DFT results

Crystal & Symmetry & System & Theory & Remark & ¹⁹⁹Hg isotropic hyperfine parameter a [MHz] & Anisotropic ¹⁹⁹Hg hyperfine constant b (A∥ = a + 2b) [MHz] \\
\hline
zinc-blende GaP & F-43m & Hg on Ga's site, charge 0, spin 1/2, about Cs symmetry, nucleus: Hg with 4 P at 2.47 to 2.54 Å, part of the defect, 2.54 Å from the atom with the most spin & PBEsol on HSE06 geometries & probably depends on the cell's size; sensitive to the k-mesh; the isotropic part lacks core polarization & -106 & 39.3 \\